When InGa₅PSb₅ (space group #156) (on the lattice of InGa5PAs5) is calculated with r2SCAN, the density of states within about 0.4 eV of the Fermi energy is 0.078 states/eV per atom. When Sr₂CaIn₃Bi₆ (space group #12) is calculated with WC, the density of states within about 0.4 eV of the Fermi energy is 0.466 states/eV per atom. When CoPd₂Al₃ (space group #123) is calculated with LDA, the density of states within about 0.4 eV of the Fermi energy is 0.426 states/eV per atom, the spin polarization near the Fermi level is 2.90 % and the maximum local spin moment is 0.285 μB. We ran AM05 on Zr2AgAl (space group Cmmm) and found that its density of states within about 0.4 eV of the Fermi energy is 0.778 states/eV per atom. When W (space group Im-3m) is calculated with HSE12s+SOC, the density of states within about 0.4 eV of the Fermi energy is 0.297 states/eV per atom. We ran r2SCAN+D3(BJ)-ATM on Ca₂PtAu₅Al₄ (space group #65) (remark: doubtful) and found that its density of states within about 0.4 eV of the Fermi energy is 0.396 states/eV per atom. When SrTaO₃ (space group #74) is calculated with PBEsol, the density of states within about 0.4 eV of the Fermi energy is 0.234 states/eV per atom. We ran HLE17 on Hf₃SnSe₈ (space group #164) and found that its density of states within about 0.4 eV of the Fermi energy is 0.206 states/eV per atom. We ran rSCAN on MgMnPt₂ (space group #47) and found that its density of states within about 0.4 eV of the Fermi energy is 0.288 states/eV per atom and its maximum local spin moment is 4.105 μB. When Ti₂MoTe₆ (space group #12) is calculated with r2SCAN+SOC, the density of states within about 0.4 eV of the Fermi energy is 0.599 states/eV per atom. When MgCu₄P₂ (space group #136) is calculated with LDA, the density of states within about 0.4 eV of the Fermi energy is 0.167 states/eV per atom. We ran PBEsol on WMo (space group #11) and found that its density of states within about 0.4 eV of the Fermi energy is 0.571 states/eV per atom.